Simulation summary

We ran r²SCAN+rVV10 on a shorted capacitor of wurtzite Al0.67Sc0.33N (0001) between Al(111) electrodes (8 cation planes thick, ordered alloy with zigzag chains of the rarer cation, fcc Al strained to fit the film, abrupt single-domain model, with 1/3 N removed and 1/3 O added for each outermost cation at its top interface, polarized toward the top interface, planes counted from the interface that the polarization points away from) (remark: not checked against measurements; an electrode reconstructed) and found that its out-of-plane polar cation–anion displacement in cation layer 1 is 0.47 Å, its out-of-plane polar cation–anion displacement in cation layer 2 is 0.49 Å, its out-of-plane polar cation–anion displacement in cation layer 3 is 0.49 Å, its out-of-plane polar cation–anion displacement in cation layer 4 is 0.49 Å, its out-of-plane polar cation–anion displacement in cation layer 5 is 0.49 Å and its out-of-plane polar cation–anion displacement in cation layer 6 is 0.49 Å.
When Y adatom on a freestanding h-BN monolayer is calculated with rev-vdW-DF2 (remark: such values missed their lab check), the (2+/+) level relative to the valence band maximum is -1.16 eV, the defect level ε(+2/+1) with respect to the vacuum level is -7.14 eV, the (+/0) level relative to the valence band maximum is 1.82 eV and the defect level ε(+1/0) with respect to the vacuum level is -4.16 eV.
We ran rev-vdW-DF2 on the surface reaction RuO(OH)* + H* ⟶ RuO* + H₂O* on the Ru(101̄5) slab and found that its r(Ru···O) of the scissile bond in the transition structure is 2.49 Å, its dTS(O-H), forming bond is 1.43 Å, its imaginary frequency of the transition state (magnitude, rigid slab) is 1218 cm^-1, its total net Bader charge of the adsorbed species in the TS geometry is -0.83 e and its ΔE_ZPE‡ for the forward reaction is -0.10 eV.
When the aqueous cleavage of the Hf-N bond of Hf(NH2)3-NHHf(NH2)3 (a cluster model of a nitrogen-rich nitride of Hf) by water (microsolvated by 3 additional waters, hydrolysis in pure water) is calculated with B3LYP-D4/C-PCM (remark: this method missed its lab check; the metal has fewer neighbors than in many solids, so may react far more easily than its film; the metal may hold too few waters; ωB97M-V's barriers on metals are below measured ones; forms with a further bridge, which can be much lower, were left out), the rise in G at 25 °C evaluated between the same two points as the ωB97M-V barrier is 39.2 kJ/mol.
We ran HSE06-D3(BJ)//r²SCAN+rVV10 with a CCSD(T) cluster correction on the reaction H(g) + H* → H2(g) (abstraction by a radical) at a surface Si atom on H-covered Si0.5Ge0.5(001)-2×1, strained to the lattice of Si (−2.0%) (2.36 nm² cell) (remark: not checked against measurements; one random arrangement of the alloy) and found that its E_rxn (separated products vs. separated reactants) is -1.10 eV, its energy change from separated reactants to products still adsorbed on the surface is -1.13 eV and its desorption energy of the gas-phase product is 0.03 eV.
When B2 ScAl (Pm-3m) is calculated with PBEsol + Boltzmann transport with electron-phonon scattering (remark: the same calculation in r2SCAN missed its lab check on Hall coefficients for a constant mean free path), the low-field ordinary Hall constant at 295 K (positive if hole-like) is -0.448 ×10⁻¹⁰ m³/C and the lattice-scattering-limited Hall mobility at 295 K is 2.9 cm² V⁻¹ s⁻¹.
When a C atom (bonded to H, O and C, and to O of the surface) of intact adsorbed MeCHO on hydroxylated monoclinic HfO2(-111), with 2.3 terminal OH and 2.3 bridging OH per nm² (coverage 0.76 per nm²) is calculated with r²SCAN on r²SCAN+rVV10 geometries (remark: a bond of the surface opens), the Bader charge on C in the ground state is 1.03 e, the Bader charge of C with the core hole (hole charge included) is -0.05 e and the screening electrons gained by the adsorbate with the core hole (Bader count, which overstates charge transfer) is 0.63.
When Mo(OH)Cl₄(ads) on the mixed Mo–Si termination of tetragonal MoSi₂(110) is calculated with rev-vdW-DF2 (remark: this method missed its lab check), the formation energy w.r.t. Mo(s) + HCl(g) + H₂O(g) + H₂(g) is -6.05 eV.